compound; space group; case; functional; remark; result; experiment
ordered Hg0.5Zn0.5S; P63mc, No. 186; -; LDA; without LO-TO splitting; ω_max(Γ) 345 cm⁻¹; -
ZnSe (zinc(II) selenide); -; -; PBEsol; -; "density ρ 5.341 g/cm^3; average distance from each atom to its closest neighbor 2.443 Å; unit cell dimension a 5.641 Å; average distance from the Se site to its 4 nearest neighbors 2.443 Å"; density 5.27 g/cm³ (300 K), a = 5.668 Å (sphalerite, 298 K)
HfSe4Sn; -; 2D sheet; PBEsol; -; D(E) averaged from about 0.2 eV below to about 0.2 eV above EF 0.194 states/eV per atom; -
BiCu2Sb; P-6m2, No. 187; -3% (0001) biaxial strain, out-of-plane dimension fixed; PBE; doubtful; "energy relative to the unstrained structure 26.84 meV per atom; mean in-plane normal stress in the tension-positive convention -6.378 GPa"; -
ordered InCl0.5I0.5; Amm2, No. 38; -; rev-vdW-DF2; -; "unit cell dimension a 4.687 Å; cell length b 4.677 Å; c-axis length 12.30 Å; density ρ 4.828 g/cm^3; average distance from each atom to its closest neighbor 3.018 Å; minimum distance from I to its nearest neighbors 3.195 Å"; -
Ca2SSe; P-6m2; -; LDA; -; "polycrystalline shear modulus in the Voigt-Reuss-Hill approximation 11.28 GPa; VRH-averaged elastic modulus E 31.44 GPa"; -
IrPdSi2; Pmn21, No. 31; under biaxial strain of +3% in the (001) plane; PET-MAD-S 1.6 (machine-learned potential); -; mean atomic volume 14.9 Å³ per atom; -
Al2GaN4Y; P-42m, No. 111; -; PBEsol; -; mean atomic volume 12.4 Å³ per atom; -